First-principles data

compound & case & method & remark & Gibbs energy of the reactant complex relative to the separated reactants (25 °C) [kJ/mol] & Gibbs energy of the product complex relative to the separated reactants (25 °C) [kJ/mol] \\
\hline
Si-Br cleavage reaction between the OH⁻ anion and halogen-etched silicon in aqueous media (cluster model: Si(SiH3)3-Br) & 1 further explicit water, etchant at 1 mol/L, direct path with no adduct & LC-ωPBE-D3(BJ)/SMD//B3LYP-D4 & this method missed its lab check; with so few waters the separated reactants lie too high, so the etchant seems too reactive & 33.0 & -109.3 \\